Task: estimate the PBEsol result for a tetragonal Ga₂GeS(110) slab [No. 122] (thickness t = 4.0 Å).
Answer: calculated band gap 1.4 eV

Task: estimate the r2SCAN result for Cl substituting for F in Sr2CN2F2 [P-3m1] (1 in 8).
Answer: calculated maximum gap around the Fermi energy 3.981 eV and calculated HOMO-LUMO gap 3.981 eV

Q: What does r2SCAN give for a monoclinic ordered Ga₀.₈Al₀.₂As(010) slab [No. 8] (thickness t = 8.1 Å)?
A: The calculated band gap is 1.3 eV.
As measured, Ga0.8Al0.2As (alloy, F-43m) has a band gap of 1.76 eV (film, low temperature, -400 mV bias, photocurrent onset).

Q: What does r2SCAN+D3(BJ)-ATM give for triclinic CdOZnZr₄ [No. 2]?
A: The density of states within about 0.4 eV of the Fermi energy is 0.732 states/eV per atom.

Task: estimate the optB86b-vdW+SOC result for cubic CoV [No. 221].
Answer: density of states within about 0.2 eV of the Fermi energy 1.105 states/eV per atom, maximum local spin moment 1.195 μB and max. abs. orbital moment on a single atom 0.040 μB

Q: What does WC give for monoclinic Co₅Ni [No. 6]?
A: The density of states within about 0.4 eV of the Fermi energy is 0.985 states/eV per atom, the degree of spin polarisation around E_F is -53.15 % and the maximum local spin moment is 1.672 μB.

Task: estimate the PET-MAD-S 1.6 (machine-learned potential) result for the (101) surface of ScV2 [I4/mmm] (9.0 Å film).
Answer: specific surface energy 2.0 J/m²

Q: What does LDA give for a neutral O interstitial (Oᵢ) in monoclinic ordered AlAs₀.₈₇₅Sb₀.₁₂₅ [No. 8] (48 atoms per supercell)?
A: The calculated maximum gap around the Fermi energy is 1.127 eV and the calculated HOMO-LUMO gap is 1.127 eV.